First-principles data

In2AsP (P3m1, No. 156), (11-20) surface, 6.3 Å thick layer by r2SCAN+rVV10 (remark: doubtful: it includes the strain energy of another functional's geometry) => surface energy σ 0.72 J m-2
AlSb (aluminium antimonide) (Cmcm, No. 63), (100) surface, 8.2 Å thick layer by PBEsol => surface energy σ 0.63 J m-2
NaCl-type strontium monoxide, (110) surface, 3.6 Å thick layer by rigid-ion Morse (force field) => surface energy σ 1.04 J m-2
ZB gallium monoarsenide, (110) surface, 18.1 Å thick layer by RPBE (remark: doubtful: it includes the strain energy of another functional's geometry) => surface energy σ 0.44 J m-2 [observed: surface energy 0.87 J/m² ((110) face, fracture energy, fracture experiments)]
SrPtIn2 (Cmcm, No. 63), (001) surface, 16.0 Å thick layer by PBEsol (remark: doubtful: it includes the strain energy of another functional's geometry) => surface energy σ 1.10 J m-2
TeO3 (R-3c), (11-20) surface, 5.1 Å film by MACE-MPA-0 (machine-learned potential) => surface energy σ 0.86 J m-2
MgPbO2 (P4/nmm), (100) surface, 4.8 Å film by vdW-DF-cx (remark: doubtful: it includes the strain energy of another functional's geometry) => surface energy σ 1.38 J m-2
CoNiGeSi (P21, No. 4), (100) surface, 9.1 Å thick layer by WC (remark: doubtful: it includes the strain energy of another functional's geometry) => surface energy σ 1.24 J m-2
AuCuSn8 (C222, No. 21), (100) surface, 9.7 Å thick layer by r2SCAN (remark: doubtful: it includes the strain energy of another functional's geometry) => surface energy σ 0.50 J m-2
CdZnSb3I (Cc, No. 9), (010) surface, 10.0 Å thick layer by PET-MAD-S 1.6+D3(BJ) (machine-learned potential) => surface energy σ 0.71 J m-2
fluorite-type CoSi2 (Fm-3m), (311) surface, 9.6 Å film by MACE-MPA-0 (machine-learned potential) => surface energy σ 1.93 J m-2
Al2O3 (R-3), (11-20) surface, 9.6 Å film by PBE (remark: doubtful: it includes the strain energy of another functional's geometry) => surface energy σ 1.71 J m-2 [observed: Al2O3 (phase not stated): mean surface energy 0.905 J/m² (face)]
WC-type niobium(III) nitride, (11-20) surface, 4.4 Å thick layer by PBEsol => surface energy σ 3.24 J m-2
Ta2NbGe6 (C222, No. 21), (001) surface, 13.6 Å thick layer by PBE => surface energy σ 1.74 J m-2
Ga2Al3As5 (R3m, No. 160), (11-20) surface, 8.1 Å thick layer by PET-MAD-S 1.6 (machine-learned potential) => surface energy σ 0.78 J m-2
Rb2CdCl4 (rubidium tetrachlorocadmate) (I4/mmm, No. 139), (100) surface, 13.0 Å thick layer by PBE+D3(BJ) (remark: doubtful: it includes the strain energy of another functional's geometry) => surface energy σ 0.25 J m-2